Simulation summary

face-centered cubic elemental silver, (111)-oriented surface, 7.2 Å thick by DFT (PBE) => average nearest-neighbor distance ⟨d_NN⟩ 2.917 angstrom, distance between the top and bottom atomic planes of the slab 4.750 angstrom, minimum atomic pair distance r_min 2.917 angstrom
TiNbN2 (space group P-3m1), (10-10)-oriented surface, 7.6 Å thick by DFT (PBEsol) => average nearest-neighbor distance ⟨d_NN⟩ 2.083 angstrom, distance between the top and bottom atomic planes of the slab 6.234 angstrom, minimum atomic pair distance r_min 1.987 angstrom
copper indium oxide (CuInO2) (space group P3m1), (11-20)-oriented surface, 7.0 Å thick by DFT (PBE) => average nearest-neighbor distance ⟨d_NN⟩ 1.987 angstrom, distance between the top and bottom atomic planes of the slab 5.610 angstrom, minimum atomic pair distance r_min 1.858 angstrom
Na2ClBr (space group R-3m), (11-20) surface, 15.9 Å film by DFT-LDA => average nearest-neighbor distance ⟨d_NN⟩ 2.739 angstrom, distance between the top and bottom atomic planes of the slab 14.18 angstrom, minimum atomic pair distance r_min 2.665 angstrom
MoW2Si6 (space group C2/m), (100)-oriented surface, 15.6 Å thick by DFT (r2SCAN) => average nearest-neighbor distance ⟨d_NN⟩ 2.556 angstrom, distance between the top and bottom atomic planes of the slab 14.13 angstrom, minimum atomic pair distance r_min 2.501 angstrom
PtTiSi2 (space group Pmn2_1), (100)-oriented surface, 4.0 Å thick by DFT (PBE) => average nearest-neighbor distance ⟨d_NN⟩ 2.469 angstrom, distance between the top and bottom atomic planes of the slab 2.296 angstrom, minimum atomic pair distance r_min 2.437 angstrom
SnGe (space group C2/m), (100)-oriented surface, 10.7 Å thick by DFT (PBEsol) => average nearest-neighbor distance ⟨d_NN⟩ 2.714 angstrom, distance between the top and bottom atomic planes of the slab 9.777 angstrom, minimum atomic pair distance r_min 2.535 angstrom
In4GaAs4Sb (space group R3m), (11-20) surface, 4.3 Å film by DFT (PBEsol) => average nearest-neighbor distance ⟨d_NN⟩ 2.558 angstrom, distance between the top and bottom atomic planes of the slab 2.819 angstrom, minimum atomic pair distance r_min 2.431 angstrom
hafnium titanate (HfTiO4) (space group P2/c), (001)-oriented surface, 5.0 Å thick by DFT (PBEsol) => average nearest-neighbor distance ⟨d_NN⟩ 1.924 angstrom, distance between the top and bottom atomic planes of the slab 3.516 angstrom, minimum atomic pair distance r_min 1.825 angstrom
magnesium metagermanate (MgGeO3) (space group C2/m), (100)-oriented surface, 12.4 Å thick by DFT (PBEsol) => average nearest-neighbor distance ⟨d_NN⟩ 1.824 angstrom, distance between the top and bottom atomic planes of the slab 12.25 angstrom, minimum atomic pair distance r_min 1.736 angstrom
MgNSe3 (space group R-3), sheet, 2 layers thick by PBE+D3(BJ) => average nearest-neighbor distance ⟨d_NN⟩ 2.048 angstrom, z_max − z_min of the atomic positions 9.736 angstrom, average interlayer spacing 6.381 angstrom
Ga2Se2Te (space group R-3m), sheet, 3 layers thick by rev-vdW-DF2 => average nearest-neighbor distance ⟨d_NN⟩ 2.614 angstrom, z_max − z_min of the atomic positions 25.74 angstrom, average interlayer spacing 9.589 angstrom
magnesia (MgO) (space group P4_2/mnm), (100)-oriented surface, 11.1 Å thick by DFT (PBE) => average nearest-neighbor distance ⟨d_NN⟩ 1.924 angstrom, distance between the top and bottom atomic planes of the slab 8.656 angstrom, minimum atomic pair distance r_min 1.870 angstrom
ZnMg3S4 (space group P-6m2), (11-20)-oriented surface, 6.3 Å thick by DFT (PBEsol) => average nearest-neighbor distance ⟨d_NN⟩ 2.378 angstrom, distance between the top and bottom atomic planes of the slab 4.498 angstrom, minimum atomic pair distance r_min 2.263 angstrom
LaSbTe (space group P4/nmm), (100)-oriented surface, 10.9 Å thick by DFT (PBEsol) => average nearest-neighbor distance ⟨d_NN⟩ 3.108 angstrom, distance between the top and bottom atomic planes of the slab 8.970 angstrom, minimum atomic pair distance r_min 3.001 angstrom
Rb2SbCl6, (111) film, thickness ≈ 12 Å, K substituted for the outermost Rb by DFT (PBEsol) => average nearest-neighbor distance ⟨d_NN⟩ 2.705 angstrom, z_max − z_min of the atomic positions 8.677 angstrom, distance from a substituent to the closest unsubstituted atom of the slab 3.205 angstrom